Calculated properties

formula; case; theory; remark; result
the reaction Ru(tmm)(CO)3* + O* → Ru(tmm)(CO)2* + CO2* on Ru(10-15); tmm: trimethylenemethane; optB88-vdW//rev-vdW-DF2; this method puts whole depositions too far uphill; reaction energy with each species adsorbed separately 0.05 eV
HI(a) + O(a) → OH(a) + I(a) on Mo(321); -; rev-vdW-DF2; not checked against measurements; reaction energy with each species adsorbed separately -1.69 eV
CH3NHCH2* → CH3NHCH* + H* on Cu(111); -; optB88-vdW//rev-vdW-DF2; not checked against measurements; reaction energy with each species adsorbed separately 0.51 eV
surface reaction RhO(Me-amd)(ads) → RhO(ads) + Me-amd(ads) on Rh(111); Me-amd: N,N'-dimethylacetamidinate; RPBE//rev-vdW-DF2; this method puts whole depositions too far uphill; reaction energy with each species adsorbed separately 0.06 eV
alpha-cristobalite SiO2 (101) surface, single silanol coverage 4.9 /nm²; "reaction O-Hf(NEtMe)3* + MeNH2 → O-Hf(NHMe)(NEtMe)2* + HNEtMe (co-reactant's ligand exchange; following O-H* + Hf(NEtMe)4 → O-Hf(NEtMe)3* + HNEtMe; the grafted Hf is bonded to one O and one OH of the surface), 1.63 nm² surface cell"; r2SCAN+rVV10; "not checked against measurements; other bonds change too"; "reaction energy from separated reactants to separated products -1.21 eV; E_rxn with the gaseous product still adsorbed, relative to the separated reactants -0.71 eV"
Si(100) (2×1) reconstructed surface with every dimer atom capped by one H; "reaction PH2(tBu) → PH2* + tBu* (opening one of the surface's Si-Si bonds; PH2(tBu) = (tert-butyl)phosphine), 1.18 nm² supercell"; HSE06-D3(BJ)//r2SCAN+rVV10; not checked against measurements; ΔE, separated reactants → adsorbed products, annealed surface -0.38 eV
the reaction BH2N(CH3)2* → N(CH3)2* + BH2* on W(110); -; rev-vdW-DF2; not checked against measurements; reaction energy with each species adsorbed separately 0.36 eV
the reaction SiClOH* → OH* + SiCl* on Mo/Si-terminated tetragonal MoSi2(110); -; RPBE//rev-vdW-DF2; not checked against measurements; reaction energy with each species adsorbed separately 0.28 eV
reaction Ir(hfac)(CO)2* → Ir(hfac)(CO)* + CO* on Ir(211); hfac: hexafluoroacetylacetonate; rev-vdW-DF2; this method puts whole depositions too far uphill; reaction energy with each species adsorbed separately -0.77 eV
hydroxylated m-ZrO2(-111) with 4.5 bridging OH/nm²; "reaction O-H* + Ru(EtCp)2 → O-Ru(EtCp)* + EtCpH (Ru(EtCp)2 = bis(ethylcyclopentadienyl)ruthenium) at a full inhibitor layer of butanal (bound by butanal + H* → C4H9O*; 3.0 per nm²), less one molecule per cell,, 1.33 nm² supercell"; r2SCAN+rVV10; "not checked against measurements; the separated products may be too high"; reaction energy from the separated reactants to the separated products 1.57 eV
decomposition of adsorbed AlH2(CH2CHCH2) to adsorbed AlH2 and adsorbed CH2CHCH2 on Al/Ir-terminated IrAl(110); -; rev-vdW-DF2; "this method puts whole depositions too far uphill; a bond is so stretched that an adsorbate may be little more than its pieces"; reaction energy with each species adsorbed separately -0.38 eV
surface reaction SiClI* → SiI* + Cl* on the Si-terminated MnP-type RhSi(011) surface (axes b < a < c); -; rev-vdW-DF2; not checked against measurements; reaction energy with each species adsorbed separately 0.04 eV